Simulation summary

Formula & Space group & System & Theory & Result \\
\hline
In6AlP5As2 & R3m & +3% biaxial strain in the (0001) plane, other dimensions held & PBEsol & mean distance to the nearest neighbour 2.564 Å; shortest distance from In to its first shell of neighbours 2.568 Å; longest distance from In to its first shell of neighbours 2.659 Å \\
TiVZn6 intermetallic & P4/mmm & +1.5% uniaxial strain along [110], other dimensions held & PBE & mean distance to the nearest neighbour 2.721 Å; shortest distance from V to its first shell of neighbours 2.715 Å; longest distance from V to its first shell of neighbours 2.781 Å \\
Y2ScGaN4 & Cm & on the lattice of Y2ScInN4 & r²SCAN & mean distance to the nearest neighbour 2.170 Å; mean distance from the Ga site to its 6 nearest neighbours 2.393 Å \\
SnGeS4 & P2/m & +6.75% shear strain between [010] and [001] & PBE+D3(BJ) & mean distance to the nearest neighbour 2.432 Å; shortest distance from Sn to its first shell of neighbours 2.510 Å; longest distance from Sn to its first shell of neighbours 2.603 Å \\
titanium trialuminide & I4/mmm & on the lattice of VAl3 & PBEsol & mean distance to the nearest neighbour 2.644 Å; mean distance from the Ti site to its 12 nearest neighbours 2.737 Å \\
hafnium molybdenum tungsten silicide (Hf2MoWSi8) & C222 & on the lattice of Ti2MoWSi8 & PBE & mean distance to the nearest neighbour 2.514 Å; mean distance from the Hf site to its 14 nearest neighbours 2.821 Å \\
tungsten molybdenum sulfide (WMoS4) & P-6m2 & +2% uniaxial strain along [11-20], other dimensions held & PBE+D3(BJ) & mean distance to the nearest neighbour 2.401 Å; shortest distance from W to its first shell of neighbours 2.405 Å; longest distance from W to its first shell of neighbours 2.418 Å \\
VMo2TaC4 & R3m & -4.5% biaxial strain in the (10-10) plane, other dimensions held & PBE & mean distance to the nearest neighbour 2.078 Å; shortest distance from C to its first shell of neighbours 2.018 Å; longest distance from C to its first shell of neighbours 2.188 Å \\
WMoSSe3 & Pmn21 & +1% biaxial strain in the (010) plane, other dimensions held & PBE+D3(BJ) & mean distance to the nearest neighbour 2.494 Å; shortest distance from W to its first shell of neighbours 2.531 Å; longest distance from W to its first shell of neighbours 2.536 Å \\
TiGeO4 & Cmmm & on the lattice of SnGeO4 & PBE & mean distance to the nearest neighbour 1.992 Å; mean distance from the Ti site to its 6 nearest neighbours 2.022 Å \\
Y4Sc2InGaN8 & Cm & -3.6% biaxial strain in the (001) plane, other dimensions held & PBEsol & mean distance to the nearest neighbour 2.226 Å; shortest distance from Ga to its first shell of neighbours 2.153 Å; longest distance from Ga to its first shell of neighbours 2.240 Å \\
zirconium vanadium carbide (Zr3VC4) & Pm-3m & +2% biaxial strain in the (110) plane, other dimensions held & r²SCAN & mean distance to the nearest neighbour 2.322 Å; shortest distance from Zr to its first shell of neighbours 2.322 Å; longest distance from Zr to its first shell of neighbours 2.345 Å \\
TaZrS3Te & P3m1 & on the lattice of TaMoS3Te & PBE+D3(BJ) & mean distance to the nearest neighbour 2.546 Å; mean distance from the Zr site to its 3 nearest neighbours 2.467 Å \\
ZnTiO2Cl2 & Pmm2 & on the lattice of CdTiO2Cl2 & PBE+D3(BJ) & mean distance to the nearest neighbour 2.110 Å; mean distance from the Zn site to its 6 nearest neighbours 2.286 Å \\
Sn2S2SeTe & P3m1 & +2% biaxial strain in the (0001) plane, other dimensions held & PBE+D3(BJ) & mean distance to the nearest neighbour 2.714 Å; shortest distance from S to its first shell of neighbours 2.649 Å; longest distance from S to its first shell of neighbours 2.649 Å \\
α-trisilicon tetranitride & - & +1% biaxial strain in the (0001) plane, other dimensions held & PBEsol & mean distance to the nearest neighbour 1.742 Å; shortest distance from Si to its first shell of neighbours 1.735 Å; longest distance from Si to its first shell of neighbours 1.762 Å \\